Simulation summary

* hexafluorobutadiene adsorbed on Si(100)-(2×1), with one F on each dimer atom, coverage 0.85 per nm², reacted: split into C4F5 (on Si) and F (on Si), 1 C-F bond opened: RPBE-D3//r2SCAN+rVV10 (remark: not checked against measurements; other products may be lower) energy of reactive adsorption from the gas phase, negative for exothermic adsorption -2.19 eV
* cubic Al1 Ir1 [Pm-3m], freestanding nanowire (growth direction [100], diameter 2.44 nm), 104 atoms per repeat, as Al52Ir52: PBEsol on rescaled r2SCAN geometries (remark: this method missed its lab check on elements' work functions) WF 4.35 eV